Calculated properties

ordered Cd0.75Zn0.25S0.75Te0.25 [No. 8], manganese substituting for zinc, sublattice concentration 1/4 by r²SCAN => total magnetization of the cell 5 Bohr magnetons, largest atomic spin magnetic moment 4.393 Bohr magnetons
MnSn2Y6 [No. 189], (10-10) facet, film thickness 14.0 Å by r²SCAN => average DOS within approximately ±0.2 eV of the Fermi level 0.668 states/eV per atom, DOS spin polarization near EF -66.74 %, largest atomic spin magnetic moment 4.099 Bohr magnetons
BaBi2Sr2 [No. 164] by GGA-PBEsol => volume per atom 41.1 Å³ per atom
Ga7AlSiAs7 [P1], close pair by DFT-LDA => computed width of the largest electronic gap close to EF 0.490 eV, computed ε(lowest unoccupied) − ε(highest occupied) 0.000 eV